| Crystal | Space group | Case | Theory | Result |
|---|---|---|---|---|
| cubic BAs | F-43m | +3% uniaxial strain along [001] | HSE06 | lowest ω_opt(Γ) (< 0 if imaginary) 701.7 cm^-1 |
| cubic S2Ti | - | +4.5% shear strain between [110] and [001] | PBEsol | strain-induced change in total energy 4.747 meV atom⁻¹; shear stress 1.815 GPa |
| Y3Ru2In intermetallic | P4/mmm, No. 123 | +2% biaxial strain in the (110) plane, other dimensions held | HSE06 | calculated band gap 0.00 eV |
| iron manganese boride Fe3MnB2 | Fmm2, No. 42 | - | HISS | cell volume per atom 10.0 Å3/atom |
| calcium bismuth niobium oxide Ca2BiNbO6 | R-3, No. 148 | - | HSE06+BSE | RI at 589 nm (incl. excitons) 2.588 |
| cesium potassium silver antimonide CsKAgSb | Ama2, No. 40 | - | r2SCAN | ΔH_f -0.48 eV per atom |
| magnesium silicide Mg2Si3 | Pnnm, No. 58 | - | optB88-vdW | ΔH_f 0.25 eV per atom |
| CaMg2P2O8 | R-3 | - | r2SCAN | electron effective mass 0.44 m_0 |